Crystal & Case & Theory & Remark & Log10 of the rate of crossing the barrier in s⁻¹ (from the gas at 1 Torr, per free site, 150 °C) & Log10 of the rate of crossing the barrier in s⁻¹ (from the gas at 1 Torr, per free site, 250 °C) & Log10 of the rate of crossing the barrier in s⁻¹ (from the gas at 1 Torr, per free site, 350 °C) & Log10 of the rate constant of crossing the barrier in s⁻¹ (from the adsorbed state, 150 °C) & Log10 of the rate constant of crossing the barrier in s⁻¹ (from the adsorbed state, 250 °C) & Log10 of the rate constant of crossing the barrier in s⁻¹ (from the adsorbed state, 350 °C) \\
\hline
α-cristobalite SiO$_2$(101) slab with a surface concentration of 4.9 F atoms per nm² & ligand transfer F* + AlH(CH3)2 → H* + AlF(CH3)2, which hands H to a top Si atom (originally bonded to 3 O and 1 F), 1.63 nm² cell & transition-state theory on r²SCAN+rVV10 & this method missed its lab check on barriers; a higher saddle may lie on the way & 4.1 & 3.5 & 3.1 & 10.0 & 10.4 & 10.7 \\